Calculated properties

## FeNi8Au2 (C2/m)
GGA-PBEsol results
volume: 11.7 Å³/atom

## tetragonal Tl3SeO4F (I4/mcm, no. 140), +2.4% strain applied along the [001] axis
HSE06@PBE results
calculated smallest direct gap: 3.965 eV

## tetragonal scandium chromium iron carbide ScCrFe2C (P4/mmm, no. 123)
PET-OMat-S (machine-learned potential) results
shear modulus (Hill average): 89.06 GPa
Young's modulus (Hill average): 223.7 GPa
elastic constant C11: 293.8 GPa
elastic constant C12: 102.5 GPa
elastic constant C13: 65.36 GPa
elastic constant C33: 320.3 GPa

## trigonal titanium niobium carbide Ti3Nb3C4 (P3m1, no. 156)
GGA-PBEsol results
energy of formation: -0.62 eV/atom

## orthorhombic indium copper manganese sulfide In2CuMnS4 (Amm2, no. 38)
TASK results
net moment: 0.52 μB/atom

## TaMo2W3Al2 (C2)
GGA-PBEsol results
volume: 15.4 Å³/atom

## tetragonal K3Na2AuO2Te (P-4m2, no. 115)
DFT-LDA results
hole mass (harmonic mean over directions): 1.116 m_e

## orthorhombic scandium bismuth selenide Sc5BiSe4 (Immm, no. 71)
optB88-vdW results
remark: doubtful: it includes the strain energy of another functional's geometry
energy of formation: -1.48 eV/atom

## tetragonal Sc4CoCu3 intermetallic (P4/mmm, no. 123)
MACE-MPA-0 (machine-learned potential) results
volume: 16.8 Å³/atom

## Sc3Cu4 (I4/mmm), +1.6% biaxial strain in the (001) plane
r2SCAN+rVV10 results
density of states within about 0.2 eV of the Fermi level: 0.483 states/eV per atom
spin polarisation near the Fermi level: 26.69 %
largest spin moment on one atom: 0.321 μB

## triclinic Al5GaSb5As (P1, no. 1)
r2SCAN+D4+SOC results
energy of formation: -0.28 eV/atom

## rutile vanadium(IV) oxide, shear strain of +2.4% between the [110] and [001] directions
GGA-PBEsol results
net moment: 0.33 μB/atom

## Mg2RuH6 (Fm-3m), at 6 GPa
MS2 results
volume: 7.4 Å³/atom

## Co2Ag3Cu2 (C2/m)
GGA-PBEsol results
lattice constant a: 8.443 Å
lattice constant b: 3.839 Å
lattice constant c: 5.882 Å
density: 9.981 g/cm³
mean distance to the nearest neighbour: 2.461 Å
β of the conventional cell: 97.13 °

## monoclinic HfTi2Zn2Al2 intermetallic (C2/m, no. 12), (001) in-plane biaxial strain of +1.5%
r²SCAN results
remark: doubtful: the average over energy may be far from the value at the Fermi level itself, and can even change the other way
density of states within about 0.4 eV of the Fermi level: 0.699 states/eV per atom

## tetragonal BaSb5O8 (P4/m, no. 83)
HSE results
calculated band gap: 0.00 eV